Relaxed structures from a DFT study of a Si vacancy near the interface of SiO2 on Si0.75Ge0.25(110) strained to Si

They can include metastable forms and reference structures, such as a clean host or a free molecule. Learned potentials proposed many of the starting structures, and made any amorphous part.

A periodic cell (Ge48H12O146Si255), relaxed in HSE06:
461
Lattice="10.8886 11.5491 0 -10.8886 11.5491 0 -0.1192 0.8476 31.2664" pbc="T T T"
Si 1.511 4.072 0.565
Si -2.923 6.064 0.648
Si 1.514 15.624 0.552
Si -2.924 17.607 0.637
Si 2.864 6.014 0.692
Si 1.472 7.881 0.676
Si -8.162 9.861 0.737
Si 2.736 9.859 0.747
Si -9.394 11.849 0.656
Si 1.509 11.849 0.656
Si -2.948 13.69 0.654
Si 7.934 13.696 0.658
Si 2.862 17.571 0.688
Si 1.463 19.432 0.671
Si -2.822 9.92 0.818
Si 8.061 9.918 0.819
Si -7.988 13.728 0.799
Si 2.908 13.735 0.796
Si -4.179 8.017 0.861
Si 6.707 8.012 0.854
Si -4.261 11.751 0.864
Si 6.628 11.752 0.866
Si -4.2 15.66 0.852
Si 6.687 15.669 0.86
Si -0.009 0.274 2.531
Si -1.399 2.177 2.482
Si 0.012 4.094 2.469
Si -1.396 6 2.482
Si 0.01 11.821 2.531
Si -1.385 13.719 2.473
Si 0.022 15.639 2.457
Si -1.393 17.538 2.458
Ge 0.015 7.926 2.589
Si -1.349 9.9 2.63
Ge 0.006 19.473 2.584
Si -1.362 21.446 2.64
Si 4.034 6.012 2.722
Si -6.899 9.88 2.719
Si 3.998 9.877 2.731
Si 4.029 17.573 2.723
Ge -5.493 7.971 2.815
Ge 5.396 7.963 2.81
Si -5.54 11.769 2.797
Si 5.355 11.769 2.803
Si -6.841 13.697 2.808
Si 4.062 13.703 2.804
Ge -5.478 15.635 2.827
Ge 5.41 15.653 2.835
Si 1.277 4.126 4.498
Si -2.683 6.02 4.514
Si -2.712 13.695 4.481
Si 8.156 13.716 4.488
Si 1.299 15.671 4.482
Si -2.689 17.545 4.476
Si 2.664 6.007 4.602
Si 1.307 7.91 4.625
Ge -2.697 9.874 4.617
Ge 8.177 9.868 4.63
Si -9.668 11.78 4.565
Si -4.104 11.803 4.629
Si 1.25 11.78 4.563
Si 6.785 11.809 4.64
Si 2.666 17.567 4.611
Si 1.295 19.462 4.62
Si -4.063 7.918 4.693
Si 6.832 7.898 4.681
Ge -8.25 9.871 4.653
Ge 2.657 9.865 4.675
Ge -8.292 13.709 4.655
Ge 2.624 13.712 4.655
Si -4.027 15.626 4.676
Si 6.86 15.657 4.686
Si -1.367 17.581 6.412
Ge -1.428 2.134 6.502
Ge -0.021 4.117 6.509
Si 4.081 5.988 6.492
Si -1.382 6.062 6.482
Si 0.01 11.728 6.547
Si 10.826 11.743 6.531
Ge -1.391 13.655 6.491
Ge -0.002 15.647 6.481
Si 4.069 17.565 6.518
Si -5.463 7.94 6.586
Si -0.005 7.947 6.57
Si 5.434 7.909 6.571
Si -1.361 9.85 6.593
Si 4.109 9.848 6.597
Si -6.822 9.863 6.582
Si -5.44 11.763 6.567
Si 5.466 11.771 6.588
Ge -6.849 13.694 6.612
Ge 4.082 13.722 6.606
Si -5.436 15.629 6.557
Si 5.465 15.668 6.574
Si -0.035 19.491 6.554
Si -1.395 21.391 6.619
Ge -2.741 17.545 8.338
Ge -2.763 6.035 8.433
Si 1.336 4.068 8.495
Ge 2.735 6.009 8.466
Si 6.767 7.919 8.509
Si -4.143 7.977 8.534
Si 1.371 7.962 8.495
Si -8.178 9.834 8.515
Si 8.118 9.837 8.543
Si -2.737 9.862 8.501
Ge -9.636 11.729 8.532
Ge 1.425 11.728 8.515
Si -4.099 11.772 8.487
Si 6.793 11.776 8.521
Si -8.253 13.688 8.549
Si -2.759 13.689 8.456
Si 2.709 13.732 8.548
Si 8.121 13.705 8.491
Si -4.114 15.596 8.473
Si 1.331 15.62 8.478
Si 6.774 15.622 8.505
Ge 2.696 17.576 8.488
Si 1.298 19.52 8.496
Si 2.863 9.767 8.595
Ge -1.383 17.573 10.343
Si -1.408 2.158 10.419
Si -0.003 4.06 10.424
Ge -1.334 6.041 10.403
Si 4.129 6.032 10.405
Si 0.038 7.998 10.437
Si -1.364 9.873 10.411
Ge -5.494 11.763 10.435
Si -0.01 11.782 10.437
Si -6.916 13.671 10.447
Si -1.388 13.694 10.37
Ge -5.51 15.572 10.415
Si -0.033 15.604 10.39
Si 4.069 17.607 10.436
Si -0.05 19.547 10.445
Si -5.465 7.956 10.484
Si -6.871 9.82 10.473
Si 10.721 11.71 10.523
Ge 5.418 11.763 10.487
Si 4.011 13.711 10.482
Ge 5.413 15.641 10.466
Si 5.734 7.717 10.607
Si 4.247 9.679 10.587
Si -1.591 21.313 10.586
Ge -3.093 17.818 12.076
Si 1.355 4.117 12.348
Ge 2.74 6.082 12.331
Si 1.383 11.782 12.341
Si 8.138 13.73 12.345
Si -2.753 13.754 12.281
Si -4.123 15.658 12.336
Si 1.286 15.662 12.328
Ge 2.653 17.622 12.348
Ge -2.749 6.05 12.385
Si -4.143 7.993 12.433
Si 1.346 8.022 12.399
Si -8.204 9.889 12.415
Ge -2.724 9.905 12.378
Si 2.775 9.88 12.424
Si -9.576 11.786 12.361
Si -4.116 11.845 12.383
Si -8.229 13.718 12.381
Si 2.659 13.749 12.395
Si 6.78 15.635 12.416
Si 1.269 19.57 12.399
Si 6.748 11.834 12.468
Ge 7.807 9.689 12.679
Si -1.582 17.752 14.104
Ge 4.311 6.244 14.204
Ge -1.369 13.788 14.209
Si -0.122 15.811 14.193
Ge -1.345 2.257 14.256
Si 0.045 4.192 14.288
Si -1.338 6.091 14.297
Si -0.003 8.004 14.334
Si 5.716 8.306 14.254
Ge 0.034 11.8 14.321
Si -5.472 11.856 14.302
Si -6.826 13.76 14.267
Si 4.018 13.797 14.31
Si -5.445 15.67 14.272
Si 5.413 15.667 14.318
Ge 4.085 17.655 14.324
Si -0.094 19.546 14.325
Ge -0.009 23.346 14.342
Si -5.466 8.065 14.387
Si -6.865 9.947 14.373
Si -1.39 9.883 14.36
Si 4.074 9.979 14.398
Si 5.382 11.924 14.358
Si -1.449 21.436 14.428
Si 1.554 4.194 16.097
Si 1.367 15.735 16.072
Ge -2.84 17.668 16.123
Ge -2.801 6.094 16.18
Si 2.864 6.146 16.162
Si -2.804 9.936 16.241
Si -4.126 11.854 16.226
Si -8.102 13.754 16.219
Ge -2.684 13.775 16.235
Si 2.718 13.807 16.238
Si -4.144 15.676 16.217
Si 6.75 15.678 16.233
Ge 1.345 8.012 16.333
Si 8.092 9.972 16.332
Si -9.534 11.881 16.314
Si 1.363 11.892 16.313
Si 6.756 11.881 16.263
Ge 8.213 13.787 16.265
Si 2.704 17.618 16.254
Ge 1.264 19.541 16.337
Si -4.196 8.05 16.38
Si 6.7 8.099 16.395
Si -8.2 9.945 16.35
Si 2.732 9.97 16.366
Si 0.248 4.268 18.009
Si -1.344 5.985 18.023
Si 0.169 15.803 18.031
Si -1.397 17.533 17.99
Si -1.166 2.388 18.136
Si -1.466 10.009 18.145
Si -1.217 13.918 18.147
Si 4.074 6.03 18.165
Si -0.198 8.015 18.217
Si -5.436 11.815 18.177
Si -0.027 11.855 18.236
Si 5.443 11.852 18.208
Si -6.767 13.753 18.167
Si 4.094 13.792 18.18
Si -5.438 15.678 18.187
Si 5.465 15.691 18.195
Si 4.037 17.555 18.184
Si -0.254 19.561 18.236
Si -1.463 21.59 18.215
Si -0.001 23.416 18.258
Si -5.61 7.969 18.354
Si 5.291 7.999 18.365
Si -6.898 9.997 18.352
Si 4.001 10.022 18.376
O -2.238 5.549 19.342
H -7.69 13.75 19.339
O -2.353 17.083 19.26
O -2.162 2.82 19.374
H 3.194 13.799 19.37
O -2.25 14.335 19.362
O 1.049 15.945 19.432
O 1.053 4.382 19.457
O 3.116 5.997 19.499
O -2.349 10.139 19.536
O -4.461 11.732 19.502
O 6.425 11.782 19.531
O 6.44 15.676 19.529
O 8.55 10.186 19.605
O 0.857 11.633 19.606
O -9.992 11.659 19.62
O -4.513 15.646 19.558
O 3.145 17.526 19.563
O -7.752 10.308 19.739
O 3.123 10.324 19.749
O -4.818 7.696 19.793
O 6.099 7.738 19.796
Si -2.88 4.172 19.906
Si -2.935 15.708 19.888
Si 1.934 5.373 20.393
Si -3.461 10.879 20.436
Si 1.922 16.908 20.405
Si 0.296 7.957 20.499
Si 7.414 10.924 20.474
Si 0.286 19.498 20.505
Si -9.103 10.687 20.564
Si 1.765 10.695 20.565
O 1.073 20.843 20.947
O 1.056 6.597 20.97
O 1.068 9.299 20.97
O 1.044 18.136 20.976
H -1.025 7.964 21.153
H -1.021 19.52 21.185
Si -4.777 8.213 21.319
Si 6.115 8.243 21.326
O -4.225 9.731 21.277
O 6.639 9.771 21.302
O -2.607 15.751 21.443
O -2.632 4.17 21.475
O -2.815 11.917 21.49
O 8.056 11.958 21.531
O 2.517 4.551 21.642
O 2.476 16.064 21.654
O 1.946 11.495 21.944
O -6.248 8.255 22.008
O 4.64 8.254 22.006
O -8.921 11.467 21.956
O -3.895 7.244 22.292
O -3.887 18.817 22.288
O -7.832 13.679 22.56
O 3.086 13.671 22.589
O -5.946 15.527 22.552
O 4.933 15.552 22.569
Si -7.542 15.258 22.714
Si 3.339 15.258 22.729
Si -2.176 4.623 22.933
Si -2.174 16.181 22.915
O -1.705 6.179 23.011
Si -3.189 12.394 22.987
Si 7.679 12.413 23.032
O -4.275 13.578 22.995
O 6.587 13.59 23.038
O -1.707 17.737 23.013
Si -8.821 12.547 23.15
Si 2.072 12.55 23.157
O -0.948 3.725 23.444
O -0.95 15.278 23.427
Si -2.784 7.294 23.489
Si -2.784 18.854 23.491
O 0.683 1.693 23.623
Si -6.429 8.369 23.613
Si 4.454 8.364 23.611
O 0.7 13.266 23.631
Si -4.812 14.977 23.579
Si 6.065 15.001 23.601
O -2.46 8.884 23.661
O -2.465 20.444 23.678
O -3.539 4.414 23.803
O -3.87 11.174 23.763
O 7.002 11.182 23.793
O -1.855 12.828 23.757
O 9.01 12.84 23.809
O -3.538 15.954 23.778
O -7.651 9.332 23.99
O 3.223 9.316 23.982
Si -0.692 2.305 24.18
O 2.935 4.071 24.248
O 4.106 6.894 24.211
Si -0.692 13.858 24.163
O 4.103 18.45 24.215
O -5.047 8.93 24.255
O 5.831 8.932 24.258
O 2.919 15.63 24.258
Si -3.646 9.732 24.407
Si 7.23 9.735 24.423
O -8.209 11.818 24.465
O 2.67 11.8 24.464
H 0.398 9.207 24.847
O 0.802 10.073 24.85
H 0.413 20.769 24.836
O 0.814 21.638 24.846
Si -8.48 10.305 24.981
Si 2.397 10.287 24.979
O -5.551 14.833 25.022
O 5.326 14.866 25.043
O -3.056 18.416 25.048
O -3.044 6.869 25.053
Si -6.997 15.36 25.539
Si 3.873 15.376 25.551
Si 3.606 6.711 25.743
Si 3.591 18.274 25.744
O -0.757 2.562 25.785
O -0.782 14.106 25.769
O 2.004 6.961 25.862
O 1.99 18.531 25.85
O -3.277 9.962 25.96
O 7.595 9.954 25.979
O -0.605 18.703 26.148
O -0.593 7.156 26.151
O -1.826 4.892 26.345
O 4.007 5.244 26.289
Si -2.076 6.487 26.296
O -1.839 16.438 26.337
O 3.976 16.808 26.303
Si -2.087 18.033 26.291
O 2.894 10.042 26.507
O -7.991 10.061 26.512
H -4.226 12.275 26.501
H 6.648 12.273 26.512
O -7.634 14.252 26.508
O 3.244 14.256 26.511
O 4.368 7.85 26.583
O -6.532 7.859 26.585
Si 0.814 7.044 26.949
Si 0.804 18.598 26.943
Si -1.416 3.456 26.961
Si -4.102 10.907 27
Si 6.773 10.906 27.016
Si -1.426 15.002 26.951
O -5.548 10.263 27.209
O 5.327 10.261 27.229
Si -6.803 9.286 27.293
Si 4.081 9.273 27.294
O -2.757 7.04 27.648
O -2.742 14.352 27.646
O 8.151 14.358 27.649
O -2.769 18.588 27.641
O -9.494 12.864 27.824
O 1.396 12.861 27.825
O 0.898 5.784 27.927
O 1.02 8.323 27.897
Si -8.222 13.845 27.945
Si 2.664 13.845 27.948
O 0.901 17.334 27.914
O 1.01 19.875 27.894
O -0.391 3.609 28.206
O -0.393 15.16 28.189
O -3.375 10.897 28.44
O 7.505 10.904 28.454
O -0.993 12.033 28.589
O 9.89 12.037 28.589
O 2.194 3.643 28.712
O -1.183 9.437 28.741
O 2.188 15.192 28.714
O -1.192 20.99 28.74
Si 0.813 4.471 28.834
O -7.116 13.059 28.829
O 3.773 13.062 28.831
Si 0.808 16.022 28.825
O -3.494 4.955 28.949
O -7.019 8.889 28.852
O 3.857 8.869 28.85
O -3.489 16.498 28.945
Si -3.461 6.552 29.01
Si -10.325 12.127 28.992
Si 0.568 12.123 28.994
Si -3.413 14.903 29.014
Si 7.477 14.909 29.017
Si -3.467 18.095 29.003
O -4.969 7.138 29.097
Si 0.379 9.189 29.081
Si -1.935 10.82 29.113
Si 8.948 10.825 29.118
O -4.935 14.396 29.113
O 5.958 14.394 29.112
O -4.978 18.672 29.093
Si 0.37 20.741 29.078
O 1.139 10.616 29.156
O 1.131 22.168 29.154
Si -6.123 7.984 29.859
Si 4.759 7.97 29.857
Si -6.077 13.617 29.93
Si 4.814 13.62 29.93
O -2.576 6.982 30.311
O -2.562 14.46 30.332
O 8.326 14.469 30.338
O -2.581 18.531 30.3
O 0.57 4.844 30.388
O -10.203 12.871 30.425
O 0.691 12.867 30.428
O 0.566 16.398 30.379
O 0.506 8.511 30.538
O 0.498 20.061 30.534
O 3.773 6.967 30.662
O -2.04 10.901 30.716
O 8.853 10.903 30.723
O 3.775 18.532 30.66
O -5.371 12.453 30.798
O 5.513 12.456 30.804
O -5.374 8.983 30.882
O 5.511 8.971 30.875
H -7.332 10.733 30.869
H 3.574 10.725 30.885
O -6.901 14.581 30.932
O 3.995 14.592 30.927
H -5.298 16.544 31.006
H 5.587 16.56 31.016

A periodic cell (Ge48H12O146Si255, charge -1, net moment 1 μB), relaxed in HSE06:
461
Lattice="10.8886 11.5491 0 -10.8886 11.5491 0 -0.1192 0.8476 31.2664" pbc="T T T"
Si 1.517 4.078 0.567
Si -2.913 6.071 0.648
Si 1.52 15.63 0.556
Si -2.913 17.617 0.642
Si 2.872 6.02 0.699
Si 1.481 7.888 0.681
Si -8.15 9.869 0.735
Si -9.383 11.857 0.654
Si 1.515 11.855 0.661
Si -2.938 13.7 0.66
Si 7.945 13.704 0.66
Si 2.87 17.577 0.688
Si 1.473 19.44 0.67
Si -2.815 9.927 0.822
Si 2.745 9.866 0.754
Si 8.07 9.927 0.818
Si -7.978 13.738 0.802
Si 2.915 13.742 0.799
Si -4.172 8.024 0.861
Si 6.716 8.02 0.862
Si -4.251 11.761 0.871
Si 6.636 11.76 0.868
Si -4.189 15.671 0.858
Si 6.697 15.676 0.861
Si 0.004 0.285 2.526
Si -1.387 2.188 2.482
Si 0.024 4.106 2.473
Si -1.386 6.01 2.483
Si 0.019 11.83 2.537
Si -1.375 13.729 2.478
Si 0.031 15.651 2.462
Si -1.382 17.552 2.461
Ge 0.027 7.935 2.595
Si -1.339 9.908 2.632
Ge 0.019 19.485 2.582
Si -1.35 21.458 2.633
Si 4.043 6.023 2.73
Si -6.888 9.889 2.718
Si 4.007 9.886 2.739
Si 4.037 17.58 2.723
Ge -5.484 7.978 2.815
Ge 5.407 7.973 2.82
Si -5.529 11.779 2.801
Si 5.364 11.78 2.804
Si -6.83 13.71 2.809
Si 4.069 13.712 2.806
Ge -5.467 15.648 2.833
Ge 5.419 15.661 2.836
Si 1.291 4.141 4.504
Si -2.671 6.03 4.516
Si -2.701 13.708 4.487
Si 8.17 13.728 4.488
Si 1.306 15.682 4.487
Si -2.675 17.563 4.48
Si 2.68 6.022 4.616
Si 1.317 7.921 4.633
Ge -2.685 9.884 4.62
Ge 8.19 9.882 4.62
Si -9.653 11.796 4.558
Si -4.091 11.815 4.632
Si 1.259 11.79 4.57
Si 6.796 11.822 4.641
Si 2.676 17.577 4.61
Si 1.307 19.473 4.619
Si -4.052 7.927 4.693
Si 6.843 7.914 4.693
Ge -8.239 9.883 4.652
Ge 2.669 9.876 4.686
Ge -8.276 13.724 4.657
Ge 2.632 13.723 4.659
Si -4.01 15.645 4.678
Si 6.871 15.666 4.685
Si -1.36 17.598 6.421
Si -0.044 0.212 6.521
Ge -1.414 2.149 6.502
Ge -0.004 4.133 6.516
Si 4.098 6.011 6.511
Si -1.371 6.074 6.485
Ge -1.382 13.668 6.499
Ge 0.004 15.662 6.486
Si 4.082 17.573 6.515
Si 5.456 7.931 6.596
Si -5.452 7.951 6.584
Si 0.008 7.959 6.579
Si -6.806 9.876 6.579
Si -1.351 9.861 6.599
Si 4.12 9.862 6.61
Si 0.02 11.74 6.556
Si -5.426 11.778 6.568
Si 5.477 11.784 6.589
Ge -6.818 13.722 6.605
Ge 4.089 13.733 6.61
Si -5.413 15.655 6.56
Si 5.476 15.677 6.573
Si -0.023 19.505 6.55
Si -1.38 21.41 6.603
Ge -2.756 6.044 8.435
Ge -2.729 17.564 8.352
Si 1.358 4.092 8.502
Ge 2.762 6.033 8.496
Si 6.79 7.945 8.54
Si -4.135 7.987 8.534
Si 1.386 7.978 8.505
Si -8.164 9.848 8.507
Si -2.731 9.873 8.504
Si 8.153 9.861 8.529
Ge 1.434 11.738 8.526
Ge -9.587 11.771 8.5
Si -4.09 11.785 8.492
Si 6.803 11.784 8.52
Si -8.217 13.72 8.534
Si -2.752 13.704 8.464
Si 8.13 13.715 8.487
Si -4.103 15.616 8.485
Si 1.333 15.634 8.484
Si 6.782 15.631 8.505
Ge 2.707 17.585 8.481
Si 1.315 19.529 8.489
Si 2.88 9.782 8.615
Si 2.711 13.746 8.551
Si -1.395 2.174 10.41
Si 0.002 4.072 10.421
Ge -1.326 6.054 10.405
Si 4.162 6.065 10.442
Si 0.045 8.01 10.443
Si -1.359 9.884 10.416
Ge -5.491 11.775 10.437
Si -0.008 11.795 10.446
Si -6.906 13.689 10.45
Si -1.385 13.71 10.382
Ge -5.502 15.588 10.427
Si -0.037 15.63 10.396
Ge -1.39 17.604 10.369
Si 4.073 17.612 10.433
Si -0.037 19.572 10.426
Si -5.463 7.964 10.481
Si -6.867 9.83 10.471
Ge 5.433 11.776 10.493
Si 4.016 13.714 10.481
Ge 5.415 15.647 10.465
Si -1.501 21.4 10.53
Si -0.103 23.306 10.47
Si 4.267 9.688 10.61
Si 5.791 7.748 10.667
Ge -3.129 17.845 12.095
Si 1.351 4.117 12.35
Si 1.389 11.777 12.349
Si 8.135 13.738 12.331
Si -2.761 13.762 12.29
Si 1.286 15.661 12.331
Ge 2.65 17.624 12.343
Ge -2.75 6.058 12.382
Ge 2.737 6.073 12.352
Si -4.143 7.998 12.432
Si 1.35 8.02 12.406
Si -8.206 9.892 12.409
Ge -2.726 9.91 12.379
Si 2.783 9.875 12.443
Si -9.571 11.796 12.354
Si -4.117 11.849 12.387
Si 6.802 11.817 12.447
Si -8.226 13.721 12.384
Si 2.661 13.747 12.393
Si 6.787 15.642 12.411
Si -4.128 15.665 12.357
Si 1.267 19.572 12.388
Ge 7.852 9.662 12.482
Si -1.598 17.76 14.105
Ge -1.352 2.245 14.244
Ge -1.371 13.787 14.213
Si -0.132 15.817 14.191
Si 0.03 4.179 14.288
Si -1.342 6.085 14.296
Ge 4.227 6.194 14.287
Si -0.007 7.999 14.339
Si 5.64 8.173 14.277
Si -5.48 11.844 14.304
Ge 0.029 11.798 14.323
Si 5.4 11.868 14.33
Si -6.834 13.746 14.277
Si 4.036 13.753 14.297
Si 5.41 15.644 14.311
Si -5.469 15.657 14.286
Ge 4.084 17.637 14.318
Si -0.115 19.561 14.302
Si -1.495 21.437 14.331
Ge -0.026 23.325 14.328
Si -5.473 8.053 14.382
Si -6.87 9.936 14.369
Si -1.393 9.879 14.36
Si 4.083 9.919 14.42
Si 1.501 4.152 16.124
Si 1.365 15.72 16.061
Ge -2.858 17.665 16.127
Ge -2.811 6.079 16.176
Si 2.795 6.09 16.212
Si -2.812 9.926 16.238
Si -4.133 11.844 16.227
Si -8.12 13.735 16.224
Ge -2.693 13.767 16.236
Si 2.716 13.787 16.218
Si -4.153 15.666 16.22
Si 6.743 15.661 16.23
Si 2.69 17.613 16.242
Ge 1.328 7.998 16.346
Si -8.214 9.934 16.341
Si 8.066 9.935 16.268
Si -9.553 11.867 16.303
Si 1.351 11.879 16.319
Si 6.746 11.855 16.252
Ge 8.201 13.765 16.254
Ge 1.246 19.535 16.313
Si -4.203 8.039 16.375
Si 6.65 8.073 16.397
Si 2.719 9.96 16.37
Si 0.209 4.233 18.033
Si -1.366 5.964 18.028
Si 0.164 15.786 18.02
Si -1.401 17.518 17.98
Si -1.204 2.361 18.144
Si -1.479 9.997 18.146
Si -1.226 13.905 18.145
Si 4.048 6.012 18.183
Si -0.223 7.999 18.221
Si -5.45 11.805 18.174
Si -0.039 11.845 18.238
Si 5.428 11.831 18.197
Si -6.778 13.744 18.167
Si 4.082 13.773 18.164
Si -5.448 15.67 18.189
Si 5.445 15.676 18.185
Si 4.022 17.546 18.171
Si -0.265 19.551 18.219
Si -1.493 21.567 18.164
Si -0.029 23.392 18.241
Si -5.623 7.961 18.344
Si -6.913 9.988 18.341
Si 5.279 7.976 18.375
Si 3.987 10.002 18.379
O -2.273 5.526 19.34
H -7.695 13.734 19.345
O -2.347 17.072 19.262
H 3.178 13.783 19.352
O -2.253 14.326 19.366
O 8.669 14.335 19.374
O 1.042 15.928 19.426
O 1.032 4.364 19.472
O 3.115 5.966 19.538
O -2.365 10.133 19.535
O -4.483 11.722 19.507
O 6.395 11.774 19.536
O 6.401 15.667 19.536
O 8.513 10.17 19.554
O -10.028 11.629 19.611
O 0.841 11.622 19.613
O -4.518 15.639 19.559
O 3.135 17.517 19.556
O -7.771 10.299 19.729
O -4.829 7.692 19.788
O 6.073 7.702 19.816
O 3.114 10.317 19.758
Si -2.916 4.149 19.902
Si -2.939 15.7 19.884
Si 1.911 5.356 20.407
Si -3.476 10.873 20.434
Si 1.91 16.898 20.393
Si 0.278 7.947 20.499
Si 7.399 10.906 20.451
Si 0.274 19.488 20.487
Si -9.124 10.672 20.552
Si 1.753 10.682 20.566
O 1.033 6.584 20.976
O 1.058 9.286 20.973
O 1.027 18.123 20.963
O 1.064 20.825 20.951
H -1.039 7.963 21.162
H -1.035 19.51 21.167
Si -4.788 8.207 21.313
Si 6.102 8.23 21.332
O -4.233 9.723 21.283
O 6.641 9.752 21.296
O -2.615 15.745 21.442
O -2.653 4.153 21.471
O -2.828 11.911 21.488
O 8.056 11.933 21.513
O 2.479 4.535 21.668
O 2.465 16.06 21.65
O -8.938 11.463 21.942
O -6.259 8.249 22.004
O 4.629 8.261 22.019
O 1.931 11.481 21.95
O -3.911 7.236 22.291
O -3.908 18.806 22.307
O -7.835 13.666 22.569
O 3.073 13.663 22.586
O -5.962 15.525 22.555
O 4.923 15.541 22.561
Si -7.557 15.248 22.723
Si 3.328 15.251 22.721
Si -2.191 4.612 22.923
Si -2.181 16.178 22.91
O -1.719 6.168 23.001
Si -3.199 12.392 22.983
Si 7.674 12.401 23.008
O -4.285 13.577 22.991
O 6.584 13.58 23.014
O -1.714 17.734 23.013
Si -8.833 12.534 23.142
Si 2.061 12.542 23.155
O -0.959 3.719 23.436
O -0.958 15.277 23.428
Si -2.794 7.286 23.481
Si -2.792 18.848 23.495
O 0.674 1.686 23.617
Si -6.437 8.362 23.608
Si 4.449 8.365 23.622
O 0.689 13.26 23.632
Si -4.82 14.977 23.574
Si 6.057 14.986 23.587
O -2.471 8.877 23.652
O -2.472 20.438 23.677
O -3.549 4.402 23.801
O -3.879 11.174 23.764
O 6.995 11.178 23.78
O -1.867 12.829 23.756
O 9.002 12.832 23.792
O -3.546 15.953 23.774
O -7.665 9.316 23.986
O 3.214 9.311 23.999
Si -0.702 2.298 24.169
O 4.107 6.892 24.221
Si -0.701 13.856 24.161
O 4.104 18.443 24.213
O 2.929 4.06 24.26
O -5.058 8.93 24.253
O 5.824 8.935 24.273
O 2.914 15.624 24.252
Si -3.655 9.728 24.399
Si 7.226 9.736 24.419
O -8.225 11.802 24.458
O 2.661 11.799 24.467
H 0.408 20.748 24.827
H 0.397 9.202 24.854
O 0.797 10.07 24.875
O 0.804 21.618 24.859
O -3.044 6.865 25.048
Si -8.49 10.29 24.979
Si 2.393 10.289 24.991
O -5.55 14.833 25.022
O 5.319 14.845 25.03
O -3.056 18.414 25.055
Si -6.994 15.356 25.544
Si 3.872 15.366 25.541
Si 3.596 18.265 25.743
O -0.768 2.555 25.776
Si 3.605 6.708 25.751
O -0.787 14.103 25.768
O 2.002 6.955 25.866
O 1.994 18.523 25.853
O -3.277 9.954 25.952
O 7.601 9.965 25.972
O -0.6 18.704 26.148
O -0.592 7.158 26.15
O -1.821 4.892 26.343
O 4.007 5.24 26.295
Si -2.075 6.486 26.292
O -1.833 16.44 26.342
O 3.983 16.797 26.295
Si -2.083 18.034 26.294
O 2.898 10.05 26.518
O -7.987 10.053 26.508
H -4.221 12.27 26.495
H 6.638 12.275 26.508
O -7.621 14.245 26.516
O 3.243 14.251 26.508
O 4.361 7.847 26.595
O -6.529 7.85 26.586
Si 0.807 18.597 26.944
Si -1.415 3.453 26.957
Si 0.812 7.043 26.953
Si -4.098 10.901 26.993
Si 6.776 10.909 27.011
Si -1.423 15.001 26.954
O -5.545 10.258 27.203
O 5.337 10.253 27.231
Si -6.799 9.281 27.29
Si 4.083 9.274 27.302
O -2.755 7.043 27.644
O 8.153 14.36 27.649
O -2.761 18.592 27.645
O -2.739 14.355 27.65
O -9.486 12.864 27.822
O 1.4 12.862 27.829
O 0.892 5.785 27.931
O 1.023 8.322 27.901
Si 2.668 13.846 27.949
O 0.899 17.335 27.918
O 1.015 19.875 27.893
Si -8.214 13.845 27.951
O -0.385 3.604 28.198
O -0.386 15.157 28.189
O -3.368 10.892 28.432
O 7.513 10.912 28.446
O -0.988 12.034 28.589
O 9.898 12.041 28.585
O 2.197 3.646 28.71
O -1.177 9.437 28.745
O 2.194 15.195 28.712
O -1.186 20.994 28.736
Si 0.813 4.469 28.836
O -7.013 8.889 28.849
O -7.112 13.061 28.839
O 3.78 13.067 28.831
Si 0.812 16.022 28.827
O -3.484 4.96 28.946
O 3.863 8.876 28.86
O -3.486 16.505 28.944
Si -3.454 6.556 29.009
Si -10.318 12.129 28.991
Si 0.572 12.124 28.999
Si -3.41 14.91 29.018
Si 7.482 14.913 29.017
Si -3.461 18.102 29.008
O -4.963 7.14 29.095
Si 0.385 9.19 29.085
Si -1.931 10.821 29.113
Si 8.955 10.83 29.113
O -4.931 14.401 29.113
O 5.961 14.403 29.11
O -4.971 18.681 29.096
Si 0.376 20.744 29.077
O 1.137 22.17 29.15
O 1.144 10.617 29.157
Si -6.115 7.988 29.859
Si 4.767 7.977 29.865
Si -6.07 13.624 29.936
Si 4.82 13.627 29.931
O -2.569 6.988 30.308
O -2.557 14.47 30.335
O 8.331 14.473 30.336
O -2.573 18.537 30.302
O 0.573 4.841 30.389
O -10.194 12.875 30.421
O 0.695 12.867 30.431
O 0.571 16.397 30.38
O 0.514 8.515 30.543
O 0.505 20.066 30.533
O 3.783 6.972 30.668
O -2.04 10.907 30.714
O 8.856 10.909 30.716
O 3.783 18.535 30.659
O -5.36 12.463 30.804
O 5.524 12.465 30.802
O -5.365 8.987 30.878
O 5.52 8.979 30.881
H -7.323 10.741 30.865
H 3.581 10.735 30.89
O -6.892 14.594 30.932
O 3.998 14.599 30.926
H -5.284 16.553 31.009
H 5.601 16.566 31.013
